| formula | system | functional | remark | thermodynamically stable charge state for all Fermi levels in the Si0.75Ge0.25 gap [e] |
|---|---|---|---|---|
| O vacancy near the interface of SiO2 on Si0.75Ge0.25(001) strained to Si | 2.1 Å from interface 2 in a-SiO2, coordinated by 2 Si | HISS | one site in one model; shallow levels aren't counted | 0.00 |